Simulation summary

pristine tungsten (110) substrate, surface W atom (bonded to 10 W, and to Cl of the adsorbate; level with the adsorbate-free surface's top heavy atom; one of 3 alike) beside the adsorbed product of the step AlCl3 → AlCl2* + Cl*, adsorption density 0.88 nm⁻²
functional: r²SCAN on r²SCAN+rVV10 geometries
remark: the product may have lower forms
Bader charge of W (ground state): 0.13 e
Bader charge of W (with the core hole, counting its charge): -0.42 e
range of the initial-state W 4f7/2 shifts over the like atoms (highest less lowest): 0.08 eV